Computed values

Within PET-OMat-S (machine-learned potential), tetragonal Ni4Zn3 (space group I4/mmm) is found to have a B0 of 138 GPa.
triclinic C5H10N10O2 (space group P-1) (at 0.5 GPa) was studied in r²SCAN+D3(BJ)-ATM, where its direction-averaged hole mass mh (harmonic mean) equals 4.629 mₑ.
Within evGW0@r²SCAN, rhombohedral ZnIn2GeO6 (space group R3) (-2.4% uniaxial strain along [0001]) is found to have a computed bandgap of 3.55 eV.
Within DD-r²SCANH, monoclinic MgSbS2I (space group C2/m) is found to have a computed min. direct gap of 2.187 eV.